Computed values

Q: What does LDA give for ZrO2 in the tetragonal P42/nmc structure with Y replacing 6.25% of the cations, charge-balanced by vacancies on 1.56% of the O sites (0 GPa, Zr30Y2O63 quasirandom supercell, single configuration) (remark: not checked against measurements)?
A: The calculated E_gap (counting any defect levels) is 3.90 eV.

Task: estimate the HSE06 on r2SCAN+rVV10 geometries result for Er/F co-substituted TiO2 (α-PbO2 type, 8 f.u., 1 Er replacing Ti and 1 F replacing O) (lowest-energy configuration found, zero stress, space group P1) (remark: not checked against measurements; the α-PbO2-type cell's phonons weren't tested; 4f levels left out).
Answer: calculated E_gap 4.33 eV

Q: What does HSE06 on r2SCAN+rVV10 geometries give for Hf0.5Zr0.5O2 (polar orthorhombic Pca2₁) doped with Y on 6.25% of the cation sublattice and charge-balanced by vacancies on 1.56% of O sites ((001) film, in-plane biaxial strain -2%, a single quasi-random Hf15Zr15Y2O63 configuration, best (lowest) unconstrained path found for reversing P in 32 f.u.)?
A: The calculated E_gap (at the transition state) is 5.14 eV.

Q: What does HSE06 on r2SCAN+rVV10 geometries give for rs-ZnO with 8.33 cation% Cd (0 GPa, Zn44Cd4O48 quasirandom supercell, single configuration) (remark: this method missed its lab check)?
A: The calculated E_gap (counting any defect levels) is 2.41 eV.

Task: estimate the r2SCAN+rVV10 result for the 180° polarization domain wall on (21-30) in wurtzite-structure SiC (kinked IDB*, kink spacing 2½ cells, migrating by kink motion, -2% biaxial strain perpendicular to the polar axis) (remark: not checked against measurements; small changes of the gap are unreliable).
Answer: calculated E_gap (of a single domain, on the supercell's k-mesh) 2.41 eV, calculated E_gap (with the walls, on the supercell's k-mesh) 2.55 eV, VBM energy measured from the VBM of a single domain -0.04 eV and CBM relative to the single-domain CBM 0.10 eV

Q: What does HSE06 on r2SCAN+rVV10 geometries give for HfO2 (polar orthorhombic Pca2₁) doped with Mg on 3.12% of the cation sublattice and charge-balanced by vacancies on 1.56% of O sites ((111) thin film, in-plane biaxial strain +3%, one Hf31MgO63 quasirandom supercell, homogeneous ferroelectric switching with the path passing through the tetragonal polymorph) (remark: the tetragonal structure is no minimum here, so the path may pass by others)?
A: The calculated E_gap (at the transition state) is 5.75 eV.

Task: estimate the HSE06 on r2SCAN+rVV10 geometries result for the 180° domain wall on (10-10) in wurtzite ZnO (the zigzag inversion boundary IDB*, at +5% biaxial strain across the polar axis) (remark: not checked against measurements; small changes of the gap are unreliable).
Answer: calculated E_gap (of a single domain, on the supercell's k-mesh) 2.49 eV, calculated E_gap (with the walls, on the supercell's k-mesh) 2.49 eV, VBM energy measured from the VBM of a single domain 0.01 eV and CBM relative to the single-domain CBM 0.01 eV

Q: What does optB86b-vdW give for the SnS2 (top)/GaS (bottom) bilayer with antiparallel orientation and AbbA BaC stacking (stacking listed bottom to top, anions in uppercase, layers strained to a common in-plane lattice constant) (remark: not checked against measurements)?
A: The calculated E_gap is 0.95 eV.

Task: estimate the HSE06 on r2SCAN+rVV10 geometries result for wurtzite AlN containing 8.33 at.% lutetium relative to total cations ((0001) film, εxx = εyy = -2%, single SQS cell (Al44Lu4N48)) (remark: this method missed its lab check).
Answer: calculated E_gap (counting any defect levels) 5.36 eV

Q: What does HSE06 on r2SCAN+rVV10 geometries give for CaTiO3 perovskite (1 Al replacing Ti, 1 H interstitial, 8-f.u. cell) (lowest-energy configuration found, zero stress, space group P1) (remark: not checked against measurements)?
A: The calculated E_gap is 3.95 eV.

Task: estimate the HSE06 on r2SCAN+rVV10 geometries result for wurtzite AlN containing 33.3 at.% gadolinium relative to total cations ((0001) film, in-plane biaxial strain +3%, a single quasi-random Al32Gd16N48 configuration, best (lowest) unconstrained path found for reversing P in 48 f.u.) (remark: 4f levels left out).
Answer: calculated E_gap (at the transition state) 3.29 eV

Q: What does HSE06 on r2SCAN+rVV10 geometries give for polar orthorhombic (Pca21) ZrO2 with Ge on 6.25% of the cation sites ((001) film, εxx = εyy = -2%, single SQS cell (Zr30Ge2O64)) (remark: not checked against measurements)?
A: The calculated E_gap (counting any defect levels) is 5.38 eV.

Q: What does HSE06 on r2SCAN+rVV10 geometries give for Ce-substituted Hf0.5Zr0.5O2 with the tetragonal P42/nmc structure and an Ce cation fraction of 6.25% (polar-phase (001) in-plane lattice, ε∥ = -2%, this phase in its lowest-energy epitaxial orientation, single quasirandom Hf15Zr15Ce2O64 supercell) (remark: not checked against measurements)?
A: The calculated E_gap (counting any defect levels) is 4.34 eV.

Task: estimate the HSE06 on r2SCAN+rVV10 geometries result for B-doped layered hexagonal AlN (8.33% of cation sites, layers held flat) (0 GPa, Al44B4N48 quasirandom supercell, single configuration) (remark: this method missed its lab check).
Answer: calculated E_gap (counting any defect levels) 4.40 eV

Q: What does HSE06 on r2SCAN+rVV10 geometries give for wurtzite Al0.75Sc0.25N with B on 4.17% of the cation sites (stress-free, one quasi-random Al34Sc12B2N48 cell, uniform polarization reversal through the layered hexagonal structure)?
A: The calculated E_gap (at the transition state) is 2.83 eV.

Q: What does LDA give for antipolar orthorhombic (Pbca) ZrO2 with Y on 12.5% of the cation sites and Ta on 12.5% of the cation sites (stress-free, one quasi-random Zr24Y4Ta4O64 cell) (remark: not checked against measurements)?
A: The calculated E_gap (counting any defect levels) is 3.45 eV.

Q: What does LDA give for C-substituted Hf0.5Zr0.5O2 with the tetragonal P42/nmc structure and an C cation fraction of 3.12% (0 GPa, Zr16Hf15CO64 quasirandom supercell, single configuration) (remark: not checked against measurements)?
A: The calculated E_gap (counting any defect levels) is 4.13 eV.

Task: estimate the HSE06 on r2SCAN+rVV10 geometries result for polar orthorhombic (space group No. 29) Hf0.5Zr0.5O2 co-substituted with Ga (3.12% of cation sites) and Sc (3.12% of cation sites) plus compensating O-site vacancies (1.56% of O sites) (0 GPa, Hf15Zr15GaScO63 quasirandom supercell, single configuration) (remark: not checked against measurements).
Answer: calculated E_gap (counting any defect levels) 5.06 eV

Q: What does HSE06 on r2SCAN+rVV10 geometries give for ZrO2 (polar orthorhombic Pca2₁) doped with Sc on 6.25% of the cation sublattice and charge-balanced by vacancies on 1.56% of O sites ((111) film, in-plane biaxial strain +3%, a single quasi-random Zr30Sc2O63 configuration, best (lowest) unconstrained path found for reversing P in 32 f.u.) (remark: the polar phase is strongly distorted)?
A: The calculated E_gap (at the transition state) is 5.19 eV.

Q: What does PBEsol give for wurtzite Al0.67Sc0.33N with Ga on 8.33% of the cation sites (stress-free, one quasi-random Al28Sc16Ga4N48 cell) (remark: the same calculation in HSE06 missed its lab check)?
A: The calculated E_gap (counting any defect levels) is 3.23 eV.

Q: What does HSE06 on r2SCAN+rVV10 geometries give for orthorhombic Pca2₁ HfO2 (biaxial strain -3% in the (001) film plane, domain-wall-free polarization switching through the t-phase)?
A: The calculated E_gap (at the transition state) is 6.24 eV.

Task: estimate the r²SCAN result for layered hexagonal (held flat) GaN with Lu on 16.7% of the cation sites (clamped to the wurtzite phase's (0001) plane at +1% biaxial strain, one quasi-random Ga40Lu8N48 cell) (remark: the same calculation in HSE06 missed its lab check).
Answer: calculated E_gap (counting any defect levels) 1.90 eV

Task: estimate the PBEsol result for wurtzite AlN with Ca on 8.33% of the cation sites and Ti on 8.33% of the cation sites ((0001) film at +3% biaxial strain, one quasi-random Al40Ca4Ti4N48 cell) (remark: the same calculation in HSE06 missed its lab check).
Answer: calculated E_gap (counting any defect levels) 1.71 eV

Task: estimate the HSE06 on r2SCAN+rVV10 geometries result for an AbA BcB-stacked MoSe2 bilayer at 0° twist (1 GPa out-of-plane compression, bottom-to-top site notation, anions capitalized) (remark: not checked against measurements).
Answer: calculated E_gap 1.64 eV

Q: What does r²SCAN give for Y-doped layered hexagonal GaN (16.7% of cation sites, layers held flat) (on a wurtzite-phase (0001) template at +2% epitaxial strain, single quasirandom Ga40Y8N48 supercell) (remark: the same calculation in HSE06 missed its lab check)?
A: The calculated E_gap (counting any defect levels) is 1.77 eV.

Q: What does HSE06 on r2SCAN+rVV10 geometries give for antipolar orthorhombic (Pbca) HfO2 doped with 18.8 cat.% Ga, charge-compensated by oxygen vacancies on 4.69% of the O sites (0 GPa, Hf26Ga6O61 quasirandom supercell, single configuration) (remark: not checked against measurements)?
A: The calculated E_gap (counting any defect levels) is 5.22 eV.

Task: estimate the HSE06 on r2SCAN+rVV10 geometries result for W-doped m-HfO2 (space group P21/c), 12.5% W and 6.25% charge-compensating vacancies on the cation sites (0 GPa, Hf26W4O64 quasirandom supercell, single configuration) (remark: not checked against measurements).
Answer: calculated E_gap (counting any defect levels) 4.11 eV

Q: What does HSE06 on r2SCAN+rVV10 geometries give for ZrO2 (polar orthorhombic Pca2₁) doped with Cr on 6.25% of the cation sublattice and charge-balanced by vacancies on 1.56% of O sites (0 GPa, Zr30Cr2O63 quasirandom supercell, single configuration) (remark: not checked against measurements)?
A: The calculated E_gap (counting any defect levels) is 4.42 eV.

Task: estimate the HSE06 on r2SCAN+rVV10 geometries result for wurtzite GaN containing 8.33 at.% gadolinium relative to total cations ((0001) film, εxx = εyy = -2%, single SQS cell (Ga44Gd4N48)) (remark: this method missed its lab check; 4f levels left out).
Answer: calculated E_gap (counting any defect levels) 3.29 eV

Task: estimate the HSE06 on r2SCAN+rVV10 geometries result for zinc blende Al0.67Sc0.33N with B on 12.5% of the cation sites (stress-free, one quasi-random Al26Sc16B6N48 cell) (remark: this method missed its lab check).
Answer: calculated E_gap (counting any defect levels) 2.91 eV

Task: estimate the HSE06 on r2SCAN+rVV10 geometries result for SrTiO3 perovskite ((111)-oriented film, in-plane lattice parameters fixed to those of SrIrO3, space group Cc (No. 9)) (remark: not checked against measurements).
Answer: calculated E_gap 3.54 eV

Q: What does LDA give for B-doped layered hexagonal AlN (8.33% of cation sites, layers held flat) (on a wurtzite-phase (0001) template at +3% epitaxial strain, single quasirandom Al44B4N48 supercell) (remark: the same calculation in HSE06 missed its lab check)?
A: The calculated E_gap (counting any defect levels) is 3.35 eV.